compound; space group; system; theory; remark; Huang Rhys factor (charge -1, from the geometry of charge 0)
α-quartz O2Si; P3_221, trigonal; P_{Si}–H_{i} complex, M_tot = 0 μ_B at q = 0, M_tot = 1 μ_B at q = -1; HSE06 hybrid DFT; "one charge is never the lowest (negative U); one vibration describes it poorly; from an extrapolated curve; such values missed their lab check"; 83